{"formula": "Al₅Mo", "sg": "R-3c, no. 167", "case": "vacancies created by randomly removing Al atoms, c = 6.2/100 per lattice site, or 8% relative to Al sites only", "xc": "PBEsol", "remark": "many defects may have changed form on relaxing", "N(EF) [states/(eV atom)]": 0.35}
{"formula": "Mo", "sg": "Im-3m", "case": "free-standing 1.12 nm thick (110) film, 5 atomic layers, with 7.1 Cl atoms/nm² adsorbed in an ordered layer on the top face", "xc": "r2SCAN", "density of states at the Fermi energy per conductor atom [states/(eV atom)]": 0.598}
{"formula": "Ta (tantalum)", "sg": "Im-3m, no. 229", "case": "isolated [111] nanowire with a diameter of 0.75 nm, made, 7 atoms in one repeat length", "xc": "PBEsol + non-self-consistent spin-orbit coupling on rescaled r2SCAN geometries", "remark": "functionals differ widely on its moments", "N(EF) [states/(eV atom)]": 1.69}
{"formula": "Rh (rhodium)", "sg": "Fm-3m, no. 225", "case": "random distribution of P on the Rh sublattice, 2.9 for every 100 atomic sites of the perfect crystal", "xc": "LDA on PBEsol geometries", "N(EF) [states/(eV atom)]": 1.2}
{"formula": "Ir (iridium)", "sg": "Fm-3m, no. 225", "case": "free-standing (111) slab, 1.78 nm thick,, thickness: 8 atomic layers, adsorbate: H (ordered, top side only), coverage: 7.8 atoms/nm²", "xc": "RPBE on rescaled r2SCAN geometries", "density of states at the Fermi energy per conductor atom [states/(eV atom)]": 0.926}
{"formula": "Ru (ruthenium)", "sg": "P6₃/mmc, no. 194", "case": "free-standing (0001) slab, 0.64 nm thick,, thickness: 3 atomic layers, adsorbate: Cl (ordered, top side only), coverage: 7.9 atoms/nm²", "xc": "RPBE on rescaled r2SCAN geometries", "density of states at the Fermi energy per conductor atom [states/(eV atom)]": 0.850}
{"formula": "WC", "sg": "P-6m2", "case": "free-standing 1.06 nm diameter [0001] nanowire, 24 atoms per repeat, as W12C12", "xc": "PBEsol + non-self-consistent spin-orbit coupling on rescaled r2SCAN geometries", "remark": "functionals differ widely on its moments", "N(EF) [states/(eV atom)]": 0.619}
{"formula": "NiSi₂ (nickel disilicide)", "sg": "Fm-3m, no. 225", "case": "free-standing (111) slab, 0.62 nm thick,, 6-atomic-layer slab, Si-terminated on both sides, unrelaxed spacing of 0.78 Å to the subsurface Ni layer, ordered F adlayer of 8 atoms/nm² on the top surface", "xc": "PBEsol on rescaled r2SCAN geometries", "density of states at the Fermi energy per conductor atom [states/(eV atom)]": 0.438}
{"formula": "Co (cobalt)", "sg": "P6₃/mmc, no. 194", "case": "free-standing (10-10) slab, 0.64 nm thick,, 6 atomic planes, both surfaces ending in Co 0.71 Å above the adjacent plane as cut", "xc": "RPBE on rescaled PBEsol geometries", "N(EF) [states/(eV atom)]": 0.923}
{"formula": "IrAl", "sg": "Pm-3m, no. 221", "case": "free-standing (110) slab, 0.64 nm thick,, thickness: 3 atomic layers, adsorbate: F (ordered, top side only), coverage: 7.9 atoms/nm²", "xc": "PBEsol on rescaled r2SCAN geometries", "density of states at the Fermi energy per conductor atom [states/(eV atom)]": 0.476}
{"formula": "Al", "sg": "Fm-3m", "case": "free-standing 1.51 nm diameter [100] nanowire, 45 atoms per repeat", "xc": "r2SCAN", "N(EF) [states/(eV atom)]": 0.366}
{"formula": "NiSi (nickel monosilicide)", "sg": "Pnma, no. 62", "case": "isolated [100] nanowire with a diameter of 0.64 nm, made, Ni₇Si₇ per period, 14 atoms in total", "xc": "PBEsol on rescaled r2SCAN geometries", "remark": "partly reconstructed from the ideal cut; functionals differ widely on its moments", "N(EF) [states/(eV atom)]": 0.974}
{"formula": "TaSi2", "sg": "P6222", "case": "randomly placed interstitial O atoms, 3.2 per 100 lattice sites", "xc": "r2SCAN on PBEsol geometries", "remark": "the interstitials may not be on their most stable site", "N(EF) [states/(eV atom)]": 0.31}
{"formula": "a-Rh₂Si", "case": "melt-quench model", "xc": "PBEsol", "remark": "a learned potential made the glass", "electronic density of states at the Fermi energy [states/(eV atom)]": 0.74, "energy above the Pnma crystal [eV/atom]": 0.191}
{"formula": "CoSi₂ (cobalt disilicide)", "sg": "Fm-3m, no. 225", "case": "free-standing (111) slab, 3.07 nm thick,, 30-atomic-layer slab, Si-terminated on both sides, unrelaxed spacing of 0.77 Å to the subsurface Co layer, ordered O adlayer of 8.2 atoms/nm² on the top surface", "xc": "PBEsol on rescaled r2SCAN geometries", "density of states at the Fermi energy per conductor atom [states/(eV atom)]": 0.396}
{"formula": "Ru₂Si", "sg": "Pnma, no. 62", "case": "vacancies created by randomly removing Si atoms, c = 6.2/100 per lattice site, or 19% relative to Si sites only", "xc": "r2SCAN on PBEsol geometries", "remark": "many defects may have changed form on relaxing; a cell changed shape, which a film might not allow; not fully relaxed", "N(EF) [states/(eV atom)]": 0.83}
{"formula": "Al₃Sc (scandium trialuminide)", "sg": "Pm-3m, no. 221", "case": "vacancies created by randomly removing Sc atoms, c = 12.0/100 per lattice site, or 48% relative to Sc sites only", "xc": "LDA on PBEsol geometries", "N(EF) [states/(eV atom)]": 0.39}
{"formula": "Ta₂N (ditantalum nitride)", "sg": "P-3m1, no. 164", "case": "vacancies created by randomly removing Ta atoms, c = 12.1/100 per lattice site, or 18% relative to Ta sites only", "xc": "PBEsol", "N(EF) [states/(eV atom)]": 0.43}
{"formula": "TiSi₂ (titanium disilicide)", "sg": "Fddd, no. 70", "case": "vacancies created by randomly removing Si atoms, c = 2.9/100 per lattice site, or 4% relative to Si sites only", "xc": "LDA on PBEsol geometries", "N(EF) [states/(eV atom)]": 0.46}